compound & space group & functional & remark & mixing enthalpy with respect to R$\bar{3}$m CrSb$_{3}$S$_{8}$ and R$\bar{3}$m CrSb$_{3}$Se$_{8}$ [meV per atom] \\
\hline
CrSb3Se4S4 & C2/m & vdW-DF-C09 & doubtful: it includes the strain energy of another functional's geometry & 2.111 \\
CrSb3SeS7 & R3m & mBEEF & doubtful: it includes the strain energy of another functional's geometry & -0.576 \\
CrSb$_{3}$Se$_{6}$S$_{2}$ & No. 12 & vdW-DF-C09 & doubtful: it includes the strain energy of another functional's geometry & 2.496 \\